Relaxed structures from a DFT study of the aqueous cleavage of the Si-H bond of SiH(OH)2-H by F⁻; 3 further explicit waters

They can include metastable forms and fragments. Learned potentials proposed many of the starting structures.

The reactants' complex (1 F, 10 H, 5 O and 1 Si atoms, charge -1, singlet), relaxed in B3LYP-D4 in a continuum of water:
17
pbc="F F F"
O 0.067 1.624 1.556
Si -0.998 2.034 0.369
O -2.027 0.829 -0.052
H -0.244 2.483 -0.83
F -1.014 -1.174 -1.228
O 1.795 -0.323 0.878
O -0.104 -2.36 0.905
O 1.316 -0.206 -1.858
H 1.792 -0.239 -0.106
H -1.823 3.129 0.922
H -1.646 0.03 -0.543
H 0.75 0.929 1.337
H 1.198 -1.095 1.026
H -0.512 -1.946 0.092
H -0.763 -2.244 1.605
H 1.795 -0.864 -2.383
H 0.417 -0.607 -1.691

The products' complex (1 F, 10 H, 5 O and 1 Si atoms, charge -1, singlet), relaxed in B3LYP-D4 in a continuum of water:
17
pbc="F F F"
O 0.332 1.345 -1.838
Si -0.67 1.738 -0.593
O -0.254 1.199 0.834
H -1.158 -2.451 -0.456
F -2.145 1.135 -1.013
O 1.679 -0.536 1.146
O 1.851 -0.89 -1.534
O -1.948 -0.244 2.289
H 0.867 0.511 -1.771
H -0.875 3.199 -0.692
H -0.976 -1.754 -0.208
H 2.443 -0.068 1.513
H 0.953 0.163 1.055
H 1.359 -1.696 -1.752
H 1.863 -0.857 -0.54
H -1.326 0.303 1.727
H -1.995 -1.097 1.833

An intermediate (1 F, 10 H, 5 O and 1 Si atoms, charge -1, singlet), relaxed in B3LYP-D4 in a continuum of water:
17
pbc="F F F"
O -0.249 -1.042 1.095
Si -0.915 0.373 1.953
O -1.043 1.255 0.5
H 0.343 0.435 2.748
F -1.497 1.79 2.857
O -1.333 0.171 -2.032
O 2.098 -0.681 -0.092
O 1.326 -0.508 -2.698
H 1.224 -0.843 0.372
H -2.132 -0.367 2.397
H -1.427 2.135 0.624
H -0.856 -1.439 0.452
H -1.237 0.555 -1.131
H 1.676 -0.573 -1.772
H 2.645 -1.453 0.116
H -0.415 -0.054 -2.3
H 1.792 0.246 -3.089

An intermediate (1 F, 10 H, 5 O and 1 Si atoms, charge -1, singlet), relaxed in B3LYP-D4 in a continuum of water:
17
pbc="F F F"
O -0.989 1.633 -0.668
Si 0.311 1.56 -1.616
O 1.707 1.143 -0.893
H -1.809 -0.146 0.576
F 0.027 0.457 -2.789
O -0.566 -2.082 -0.464
O 1.652 -0.935 0.76
O -0.216 0.128 2.507
H -1.355 0.801 -0.101
H 0.521 2.837 -2.309
H 1.73 0.364 -0.26
H -0.59 -1.941 -1.423
H -1.11 -1.331 -0.084
H 0.987 -1.476 0.271
H 1.116 -0.57 1.504
H -0.513 -0.467 3.212
H -0.901 0.024 1.78
